DFT results

Formula  Case  Theory  Remark  Areal density of contacts between zirconium in the film and titanium in the electrode [per nm²]  Shortest distance from a film zirconium atom to an electrode titanium atom [Å]  Mean interfacial bond length between film Zr and electrode Ti [Å]
short-circuited TiN(111)/ZrO₂(001)/TiN(111) capacitor with a polar Pca2_1 film and Ti-terminated electrodes  8 cation planes thick, rock-salt TiN strained to fit the film, abrupt single-domain model, polarization counted from cubic fluorite, with 1/2 O removed and 1/2 F added for each outermost cation at its top interface, polarized toward the top interface, at the interface that the polarization points toward  r²SCAN+rVV10  not checked against measurements; the film reconstructed here  25.0  2.89  3.26